HSE gives a nearest-neighbor Cl_O–Sc_Zr pair in monoclinic zirconium dioxide (charge +1, spin 1/2, on the O site with 3 Zr at a mean 2.09 Å, about C1 symmetry, nucleus: Sc with 6 O at 2.01 to 2.30 Å and 1 Cl at 2.41 Å, part of the defect, 2.3 Å from the atom with the most spin) (remark: transition-metal guests' couplings missed their lab check; this charge is never the stable one) a Fermi contact hyperfine coupling of ⁴⁵Sc of -8.24 MHz and a ⁴⁵Sc dipolar hyperfine coupling constant T (A∥ = a_iso + 2T) of 0.54 MHz.
HSE predicts that a nearest-neighbor Sc_Hf–Cu_i pair in monoclinic hafnia (charge -1, spin 1/2, about C1 symmetry, nucleus: Sc with 7 O at 2.11 to 2.31 Å and 1 Cu at 2.58 Å, part of the defect, 2.58 Å from the atom with the most spin) (remark: transition-metal guests' couplings missed their lab check; this charge is never the stable one) has a Fermi contact hyperfine coupling of ⁴⁵Sc of -2.04 MHz and a ⁴⁵Sc dipolar hyperfine coupling constant T (A∥ = a_iso + 2T) of 0.38 MHz.